DFT results

When the oxygen-vacancy–nitrogen complex near the interface of amorphous-HfO₂-capped monolayer MoS₂ (1.1 Å into the amorphous HfO2 from interface 1) is calculated with HISS (remark: one site in one model; the defect moves or rebonds away from this site; a lower structure may be missing; not checked against measurements), the energy gain on capture of a free N atom (positive if bound) without change of the charge state +2 is 1.13 eV, the Eb relative to an isolated N atom (positive if bound), EF at the valence-band maximum of monolayer MoS₂ is 2.06 eV, the energy to remove the bound N as a free atom, with EF at mid-gap in monolayer MoS₂ is 1.69 eV and the binding energy (positive if bound) relative to a free N atom, Fermi level at the CBM of monolayer MoS₂ is 2.76 eV.
We ran HSE06 on an O vacancy with added N near the interface of amorphous SiO2 on amorphous InGaZnO4 (2.2 Å into the amorphous InGaZnO4 from interface 2) (remark: one site in one model; the defect moves or rebonds away from this site; an unsure charge correction; a lower structure may be missing; includes a wider rearrangement of the stack; not checked against measurements) and found that its energy gain on capture of a free N atom (positive if bound) without change of the charge state +2 is 2.11 eV.
When an O vacancy with added N near the interface of amorphous SiO₂ on β-Ga₂O₃(2̄01) (1.0 Å into the β-Ga2O3 from interface 1) is calculated with r2SCAN (remark: one site in one model; the passivant doesn't stay bonded at the defect; includes a wider rearrangement of the stack; not checked against measurements), the binding energy (positive if bound) relative to a free N atom (Fermi level at the VBM of β-Ga2O3) is 4.95 eV.
When an O vacancy with added N near the interface of amorphous HfO2 on amorphous In2O3 (2.4 Å into the amorphous In2O3 from interface 1) is calculated with r2SCAN (remark: one site in one model; a lower structure may be missing; includes a wider rearrangement of the stack; not checked against measurements), the Eb(N) at EF = EV of a-In₂O₃ (vs. free N atom, Eb > 0 means bound) is 4.87 eV and the energy released on binding a free N atom, with the Fermi level at mid-gap of amorphous In₂O₃ is 3.19 eV.
When V_O + N near the interface of a-ZrO₂ on a-Al₂O₃ (0.1 Å into the amorphous Al2O3 from interface 1) is calculated with HISS (remark: one site in one model; the defect moves or rebonds away from this site; a lower structure may be missing; includes a wider rearrangement of the stack; its depth differs with its charge; not checked against measurements), the energy gain on capture of a free N atom (positive if bound) without change of the charge state +2 is 0.71 eV.
When an O vacancy–N complex near the amorphous Al₂O₃/bixbyite In₂O₃(001) interface (1.2 Å into the amorphous Al2O3 from interface 1) is calculated with HSE06 (remark: one site in one model; a lower structure may be missing; includes a wider rearrangement of the stack; not checked against measurements), the binding energy relative to an isolated N atom with the Fermi level at midgap of bixbyite In₂O₃ (positive = bound) is 2.59 eV.
We ran HSE06 on V_O + N near the interface of a-HfO₂ on a-SiO₂ (2.0 Å into the amorphous HfO2 from interface 1) (remark: one site in one model; a nearby site is lower; a lower state of another sort isn't counted; not checked against measurements) and found that its energy gain on capture of a free N atom (positive if bound) without change of the charge state +1 is 4.13 eV.
When (V_O + N) near the interface of In₀.₅Ga₀.₅As(110) with overlying Al₂O₃ (0.3 Å into the amorphous Al2O3 from interface 1, the upper (110) face of In0.5Ga0.5As against Al2O3) is calculated with HISS (remark: one site in one model; includes a wider rearrangement of the stack; the carrier is trapped on other atoms nearby; not checked against measurements), the energy gain on capture of a free N atom (positive if bound) without change of the charge state +1 is 5.29 eV and the binding energy with respect to free atomic nitrogen (positive if favorable) for a Fermi level at the In₀.₅Ga₀.₅As valence band edge is 5.44 eV.
When an O vacancy with added N near the interface of amorphous HfO2 on amorphous InGa3Zn2O8 (1.4 Å into the amorphous InGa3Zn2O8 from interface 1) is calculated with r2SCAN (remark: one site in one model; includes a wider rearrangement of the stack; a lower state of another sort isn't counted; a lower structure may be missing; the passivant doesn't stay bonded at the defect; its depth differs with its charge; not checked against measurements), the Eb(N) at EF = EV of a-InGa₃Zn₂O₈ (vs. free N atom, Eb > 0 means bound) is 7.03 eV and the energy released on binding a free N atom, with the Fermi level at mid-gap of amorphous InGa₃Zn₂O₈ is 4.47 eV.